DFT results

PBEsol predicts that the band of the bend of OH bonded to Si (the highest in wavenumber of 3 such; one mode per cell) at the reacting site before the step O-H* + SiMe3(NMe2) → O-SiMe2(NMe2)* + CH4 on a-SiO2 (4.1 OH/nm²) (1.5 nm² supercell) (remark: not checked against measurements; one small patch, and a learned potential made the glass; rough, from few k-points) has a per-cell infrared absorption intensity summed over x and y in the surface plane of 200 km/mol.